crystal & system & functional & remark & surface stress σ$_{s}$ parallel to the 5.06 Å side of the cell (+ tensile, − compressive) [N/m] & surface stress τ transverse to the 5.06 Å unit-cell edge (τ > 0 tensile) [N/m] & unsigned shear surface stress along the cell's 5.06 Å side [N/m] \\
\hline
unsupported 8-cation-layer (110) slab cleaved from ferroelectric o-Hf$_{0.5}$Zr$_{0.5}$O$_{2}$ (Pca21) & c as the polar axis, Hf layers alternating with Zr layers, each surface carrying 2 adsorbed H$_{2}$O per 37 Å² & r2SCAN+rVV10 & not checked against measurements & -1.08 & -0.91 & 0.08 \\